First-principles data

Within r2SCAN+SOC, MoNbVP3 (R3) is found to have a near-Fermi-level density of states (DOS, window half-width ≈ 0.2 eV) of 0.489 states/eV per atom.
NiTi2Si (P4/mmm) was studied in hybrid DFT (HSE06), where its near-Fermi-level density of states (DOS, window half-width ≈ 0.2 eV) equals 0.741 states/eV per atom and its mean magnitude of the group velocity on the Fermi surface equals 3.482 10⁵ m/s.
CuTiF6 (Fm-3m) was studied in DFT (PBEsol), where its near-Fermi-level density of states (DOS, window half-width ≈ 0.2 eV) equals 0.447 states/eV per atom, its electron spin polarization in an energy window around EF equals -100 %, its Voigt–Reuss–Hill shear modulus equals 20.65 GPa, its aggregate Young's modulus Y (VRH) equals 57.75 GPa, its c11 equals 122.2 GPa and its c12 equals 80.35 GPa.
SnCoLa3 (Pm-3m) (+0.8% biaxial strain in the (111) plane) was studied in DFT (r2SCAN), where its near-Fermi-level density of states (DOS, window half-width ≈ 0.2 eV) equals 0.676 states/eV per atom, its elastic strain energy equals 1.283 meV per atom and its mean biaxial stress (tension positive) equals 0.861 GPa.
Within hybrid DFT (HSE06), Ga2SbTe4 (I4/m) is found to have a near-Fermi-level density of states (DOS, window half-width ≈ 0.2 eV) of 0.647 states/eV per atom, a Voigt–Reuss–Hill shear modulus of 10.82 GPa, an aggregate Young's modulus Y (VRH) of 26.09 GPa, a c11 of 33.25 GPa, a c12 of -1.69 GPa and a c13 of 4.92 GPa.
TaZrSi (I4/mmm) was studied in HSE12, where its near-Fermi-level density of states (DOS, window half-width ≈ 0.2 eV) equals 0.297 states/eV per atom, its Voigt–Reuss–Hill shear modulus equals 80.38 GPa, its aggregate Young's modulus Y (VRH) equals 208.6 GPa, its c11 equals 225.7 GPa, its c12 equals 189.3 GPa and its c13 equals 91.55 GPa.
Within AM05, ZnFe6Ge (P4/mmm) is found to have a near-Fermi-level density of states (DOS, window half-width ≈ 0.2 eV) of 0.503 states/eV per atom, an electron spin polarization in an energy window around EF of -36.67 % and a maximum atom-resolved spin moment of 2.444 Bohr magnetons.
PdFe3P (Pm-3m) was studied in hybrid DFT (HSE06), where its near-Fermi-level density of states (DOS, window half-width ≈ 0.2 eV) equals 0.201 states/eV per atom, its electron spin polarization in an energy window around EF equals -49.87 % and its maximum atom-resolved spin moment equals 3.087 Bohr magnetons.
AlCu2Ta (Fm-3m) was studied in optB88-vdW (remark: doubtful), where its near-Fermi-level density of states (DOS, window half-width ≈ 0.2 eV) equals 0.581 states/eV per atom.
Within DFT (PBEsol), PdAu (I4_1/amd) (on the lattice of AuCu) is found to have a near-Fermi-level density of states (DOS, window half-width ≈ 0.2 eV) of 0.622 states/eV per atom and a mean magnitude of the group velocity on the Fermi surface of 4.392 10⁵ m/s.
Within DFT (PBEsol), Zr6Al2P (P-62m) is found to have a near-Fermi-level density of states (DOS, window half-width ≈ 0.2 eV) of 1.038 states/eV per atom, a Voigt–Reuss–Hill shear modulus of 57.33 GPa, an aggregate Young's modulus Y (VRH) of 148.3 GPa, a c11 of 198.8 GPa, a c12 of 74.35 GPa and a c13 of 90.22 GPa.
CuIrCaSi2 (I-4m2) was studied in DFT (r2SCAN), where its near-Fermi-level density of states (DOS, window half-width ≈ 0.2 eV) equals 0.396 states/eV per atom, its Drude ħω_p (rms average over x, y and z) equals 5.166 eV, its unscreened plasma energy in the basal plane equals 5.326 eV, its free-carrier plasma energy in the c direction equals 4.832 eV, its orientationally averaged ρλ figure of merit equals 12.58 10⁻¹⁶ Ω m² and its ρλ perpendicular to the c-axis equals 11.89 10⁻¹⁶ Ω m².
Rh2CuV (Fm-3m) (on the lattice of Rh2CuPb) was studied in r2SCAN+SOC (remark: doubtful: the average over energy may be far from the value at the Fermi level itself, and can even change the other way), where its near-Fermi-level density of states (DOS, window half-width ≈ 0.2 eV) equals 0.498 states/eV per atom.
Within hybrid DFT (HSE06), WLaF6 (Fm-3m) (on the lattice of ScWF6) is found to have a near-Fermi-level density of states (DOS, window half-width ≈ 0.2 eV) of 1.198 states/eV per atom.
Within r2SCAN+rVV10, Mo5Ti (Cmmm) is found to have a near-Fermi-level density of states (DOS, window half-width ≈ 0.2 eV) of 0.439 states/eV per atom.
RhAgTe2 (R-3m) was studied in MS1, where its near-Fermi-level density of states (DOS, window half-width ≈ 0.2 eV) equals 0.120 states/eV per atom.
Within r2SCAN+SOC, AuIr3 (R-3m) (-1% biaxial strain in the (0001) plane) is found to have a near-Fermi-level density of states (DOS, window half-width ≈ 0.2 eV) of 0.892 states/eV per atom and a mean magnitude of the group velocity on the Fermi surface of 4.881 10⁵ m/s.
Within hybrid DFT (HSE06), RuScGe (P-62m) is found to have a near-Fermi-level density of states (DOS, window half-width ≈ 0.2 eV) of 0.179 states/eV per atom.
Au3Ta (I4/mmm) was studied in N12, where its near-Fermi-level density of states (DOS, window half-width ≈ 0.2 eV) equals 0.411 states/eV per atom and its mean magnitude of the group velocity on the Fermi surface equals 5.130 10⁵ m/s.
Within hybrid DFT (HSE06), bcc indium is found to have a near-Fermi-level density of states (DOS, window half-width ≈ 0.2 eV) of 0.428 states/eV per atom and a mean magnitude of the group velocity on the Fermi surface of 16.49 10⁵ m/s.
Within DFT (r2SCAN), InRuMg2 (P6_3/mmc) is found to have a near-Fermi-level density of states (DOS, window half-width ≈ 0.2 eV) of 0.518 states/eV per atom.
Within r2SCAN+SOC, CaLiBi (I4/mmm) is found to have a near-Fermi-level density of states (DOS, window half-width ≈ 0.2 eV) of 0.191 states/eV per atom.
Sc3GeS2 (P-3m1) was studied in SG4, where its near-Fermi-level density of states (DOS, window half-width ≈ 0.2 eV) equals 0.474 states/eV per atom.
Sr2N2F (C2/c) was studied in DFT (r2SCAN), where its near-Fermi-level density of states (DOS, window half-width ≈ 0.2 eV) equals 0.310 states/eV per atom.